rev-vdW-DF2//r²SCAN+rVV10 predicts that the reaction InMe3 → InMe2* + Me* (dissociative adsorption) on bare Ge(100), with buckled dimers (p(2×2)) (1.28 nm² cell) (remark: not checked against measurements) has a reaction energy with the separated reactants as the zero of energy, to the product of -1.98 eV and a reaction energy relative to the separated reactants, product at the best site found of -2.05 eV. rev-vdW-DF2 gives the reaction Hf(CH3)2Cp2* + H* → Hf(CH3)2(Cp)* + CpH* on Hf/N-terminated HfN(100) (remark: this method puts whole depositions too far uphill; an adsorbed state has a lower form, perhaps behind a barrier) a reaction energy relative to isolated adsorbed species, without coadsorbate interactions of -1.13 eV.